Simulation summary

the gas-phase ion-pair formation e⁻ + GeH3 → GeH2⁺ (as loosely held pieces) + H⁻ + e⁻ by r²SCAN-D4//ωB97X-D3(BJ) (remark: not checked against measurements) -> thermochemical onset at 0 K 10.83 eV
the gas-phase dissociative electron attachment e⁻ + ZnEt2(NMe3) → ZnEt(NMe3)⁻ (as loosely held pieces) + C2H5 by B2GP-PLYP-D3(BJ)//ωB97X-D3(BJ) (remark: not checked against measurements) -> thermochemical onset at 0 K 2.33 eV
the gas-phase dissociative ionization e⁻ + Nb(NtBu)Br → NbBr⁺ + NtBu + 2 e⁻ by ωB97M-V//ωB97X-D3(BJ) (remark: not checked against measurements) -> thermochemical onset at 0 K 12.43 eV
gas-phase MnCl(CO)$_{4}$⁺ production via e⁻ + MnCl(CO)$_{5}$ → MnCl(CO)$_{4}$⁺ + CO + 2e⁻ by PBE0-D3(BJ)//ωB97X-D3(BJ) (remark: not checked against measurements) -> thermochemical onset at 0 K 9.04 eV
the gas-phase dissociative ionization e⁻ + CFClBrI → CFClBr + I⁺ + 2 e⁻ by B2GP-PLYP-D3(BJ)//ωB97X-D3(BJ) (remark: this method's mean absolute error is over its lab check's limit) -> thermochemical onset at 0 K 12.10 eV
the gas-phase dissociative electron attachment e⁻ + As(O)H2 → As(O)H⁻ + H by ωB97M-V//ωB97X-D3(BJ) (remark: not checked against measurements) -> thermochemical onset at 0 K 0.33 eV
gas-phase ion-pair formation e⁻ + Zr(NH2)2(NMe2) → Zr(NH2)(NMe2)⁺ + NH2⁻ + e⁻ by r²SCAN-D4//ωB97X-D3(BJ) (remark: not checked against measurements) -> thermochemical onset at 0 K 9.45 eV
gas-phase dissociative ionization e⁻ + iBu → Me2C=CH2⁺ + H + 2 e⁻, parent molecule: isobutyl radical by B2GP-PLYP-D3(BJ)//ωB97X-D3(BJ) (remark: not checked against measurements) -> thermochemical onset at 0 K 10.21 eV
the gas-phase ion-pair formation e⁻ + SiCl3Br → SiCl2Br⁺ + Cl⁻ + e⁻ by r²SCAN-D4//ωB97X-D3(BJ) (remark: not checked against measurements) -> thermochemical onset at 0 K 8.78 eV
dissociative electron attachment to gas-phase FeS yielding S⁻ and Fe by CCSD(T)//ωB97X-D3(BJ) (remark: not checked against measurements) -> thermochemical onset at 0 K 1.03 eV
NH⁺ + C + 2e⁻ channel in electron ionization of gaseous HNC, parent molecule: hydrogen isocyanide by B2GP-PLYP-D3(BJ)//ωB97X-D3(BJ) (remark: this method's mean absolute error is over its lab check's limit; a ground state's spin is unsure) -> thermochemical onset at 0 K 22.48 eV
gas-phase ion-pair formation e⁻ + GaMe2(OH) → GaMe(OH)⁺ + CH3⁻ + e⁻ by B2GP-PLYP-D3(BJ)//ωB97X-D3(BJ) (remark: not checked against measurements) -> thermochemical onset at 0 K 9.86 eV
the gas-phase dissociative electron attachment e⁻ + Si(OH)3(OEt) → Si(OH)3 + OEt⁻ by B2GP-PLYP-D3(BJ)//ωB97X-D3(BJ) (remark: not checked against measurements) -> thermochemical onset at 0 K 3.68 eV
gas-phase dissociative electron attachment e⁻ + GaHMeCl → GaHMe⁻ + Cl by ωB97M-V//ωB97X-D3(BJ) (remark: not checked against measurements) -> thermochemical onset at 0 K 3.61 eV
gas-phase dissociative ionization e⁻ + HfCl2(NMe2) → HfCl(NMe2)⁺ + Cl + 2 e⁻ by CCSD(T)//ωB97X-D3(BJ) (remark: not checked against measurements) -> thermochemical onset at 0 K 11.79 eV
gas-phase dissociative ionization e⁻ + IrCp(CO)(NH3) → IrCp(CO) + NH3⁺ + 2 e⁻ by ωB97M-V//ωB97X-D3(BJ) (remark: not checked against measurements; a ground state's spin is unsure) -> thermochemical onset at 0 K 11.64 eV
the gas-phase dissociative ionization e⁻ + SOBr2 → SOBr⁺ + Br + 2 e⁻ by B2GP-PLYP-D3(BJ)//ωB97X-D3(BJ) (remark: not checked against measurements) -> thermochemical onset at 0 K 10.91 eV
gas-phase dissociative ionization e⁻ + Sn(tBu)(NMe2)2 → Sn(tBu)(NMe2) + NMe2⁺ + 2 e⁻ by r²SCAN-D4//ωB97X-D3(BJ) (remark: not checked against measurements; a ground state's spin is unsure; the ion is taken intact, though it has a lower isomer) -> thermochemical onset at 0 K 9.80 eV
reaction CHF$_{2}$OCH$_{3}$(g) + e⁻ → CHF$_{2}$O(g) + CH$_{3}$⁻(g), parent molecule: difluoromethyl methyl ether by B2GP-PLYP-D3(BJ)//ωB97X-D3(BJ) (remark: not checked against measurements) -> thermochemical onset at 0 K 3.89 eV
the gas-phase dissociative electron attachment e⁻ + InMe(OSiH3) → InMe + SiH3O⁻ by CCSD(T)//ωB97X-D3(BJ) (remark: not checked against measurements) -> thermochemical onset at 0 K -0.47 eV
the gas-phase dissociative electron attachment e⁻ + AlCl2(OPh) → AlCl2 + OPh⁻ by r²SCAN-D4//ωB97X-D3(BJ) (remark: not checked against measurements) -> thermochemical onset at 0 K 1.68 eV
the gas-phase dissociative electron attachment e⁻ + BClI2 → BI2⁻ + Cl by PBE0-D3(BJ)//ωB97X-D3(BJ) (remark: not checked against measurements) -> thermochemical onset at 0 K 3.17 eV
process RuClBr$_{3}$(g) + e⁻ → RuBr$_{3}$(g) + Cl⁺(g) + 2e⁻ by ωB97M-V//ωB97X-D3(BJ) (remark: not checked against measurements) -> thermochemical onset at 0 K 15.45 eV
electron-attachment-induced fragmentation of vapor-phase CCl$_{2}$Br$_{2}$ into CCl$_{2}$Br⁻ and neutral Br by r²SCAN-D4//ωB97X-D3(BJ) (remark: not checked against measurements) -> thermochemical onset at 0 K 0.05 eV
the gas-phase dissociative ionization e⁻ + CH2(SiH3)2 → SiH3CHSiH3⁺ (rearranged) + H + 2 e⁻, parent molecule: 1,3-disilapropane by CCSD(T)//ωB97X-D3(BJ) (remark: not checked against measurements) -> thermochemical onset at 0 K 10.56 eV
the gas-phase dissociative electron attachment e⁻ + WO(NMe2) → WO⁻ + NMe2 by PBE0-D3(BJ)//ωB97X-D3(BJ) (remark: not checked against measurements) -> thermochemical onset at 0 K 2.65 eV
gas-phase dissociative ionization e⁻ + Mo(allyl)(CO)2 → Mo(allyl)(CO)⁺ + CO + 2 e⁻ by PBE0-D3(BJ)//ωB97X-D3(BJ) (remark: not checked against measurements; a ground state's spin is unsure) -> thermochemical onset at 0 K 8.44 eV
gas-phase dissociative electron attachment e⁻ + SrMe2 → SrMe⁻ + CH3 by B2GP-PLYP-D3(BJ)//ωB97X-D3(BJ) (remark: not checked against measurements) -> thermochemical onset at 0 K 1.03 eV
CHF$_{2}$⁺ + H + 2e⁻ channel in electron ionization of gaseous CH$_{2}$F$_{2}$ by CCSD(T)//ωB97X-D3(BJ) -> thermochemical onset at 0 K 12.99 eV
gas-phase ion-pair formation e⁻ + GaMe2(SiMe3) → GaMe2⁺ + SiMe3⁻ + e⁻ by B2GP-PLYP-D3(BJ)//ωB97X-D3(BJ) (remark: not checked against measurements) -> thermochemical onset at 0 K 8.05 eV
gas-phase dissociative ionization e⁻ + GeCl3(NHtBu) → GeCl2(NHtBu)⁺ + Cl + 2 e⁻ by r²SCAN-D4//ωB97X-D3(BJ) (remark: not checked against measurements) -> thermochemical onset at 0 K 11.11 eV
Hf(NH$_{2}$)$_{2}$⁺ + Cl + 2e⁻ channel in electron ionization of gaseous HfCl(NH$_{2}$)$_{2}$ by PBE0-D3(BJ)//ωB97X-D3(BJ) (remark: not checked against measurements) -> thermochemical onset at 0 K 11.43 eV